With DFT (r2SCAN), we obtain for SrZn$_{5}$ (space group Pnma) a bandwidth of hyperbolic dispersion of 0.00 eV and a mean imaginary part of the interband dielectric function from 800 to 2500 nm of 37. With r²SCAN+rVV10, we obtain for HInK (space group R-3m) a closest In–H contact distance of 1.92 Å and a closest K–H contact distance of 2.71 Å. With DFT (r2SCAN), we obtain for Ti6AgSn (space group P-6m2) a density of states at the Fermi level of 0.59 per eV per atom. With DFT (r2SCAN), we obtain for BaIn$_{2}$O$_{4}$ (space group Pnma) a bandgap pressure coefficient α$_{P}$ of 41.3 meV/GPa, a calculated ∂E$_{g}$/∂(ln V) of -5.74 eV, a calculated dE_g^dir/d ln V of -6.16 eV and a hydrostatic bulk modulus of 139 GPa.